Computed values

Compound, Case, Functional, Remark, Result
amorphous SiO2 with 4.1 OH per nm², "reaction O-H* + MoO2Cl2 → O-MoO2Cl* + HCl at a full inhibitor layer of acetylacetone (enol) (bound by Hacac → C5H7O2* + H*; 0.7 per nm²), 1.45 nm² cell, gas at 10 Pa", transition-state theory on r2SCAN+rVV10, not checked against measurements; one patch of a glass that a learned potential made; the slab has a lower form; with estimated vibrations, "lg(k_des/s⁻¹) for gaseous product desorption, T = 400 °C 12.2; log10 of the reactive sticking probability at 400 °C -2.7"
"amorphous Si3N4 film surface with NH2 and NH site densities of 4.3 and 4.3 nm⁻², respectively", "reaction N-H* + HfCl4 → N-HfCl3* + HCl at a full inhibitor layer of 1,2,4-triazole (bound by triazole + NH2* → C2H2N3* + NH3; 3.4 per nm²), 1.16 nm² cell, gas at 10 Pa", transition-state theory on r2SCAN+rVV10, not checked against measurements; its edge-sharing tetrahedra may be unusually reactive; one patch of a glass that a learned potential made; the slab has a lower form; with estimated vibrations, "lg(k_des/s⁻¹) for gaseous product desorption, T = 250 °C 12.8; log10 of the reactive sticking probability at 250 °C -9.0"
amorphous Al2O3 with 7.2 OH/nm², "reaction O-H* + HBpin → O-B(pin)* + H2 (HBpin = pinacolborane), 1.11 nm² cell, gas at 10 Pa", transition-state theory on optB88-vdW//r2SCAN+rVV10, not checked against measurements; one patch of a glass that a learned potential made; other bonds change too; the slab has a lower form, "lg(k_des/s⁻¹) for gaseous product desorption, T = 250 °C 13.0"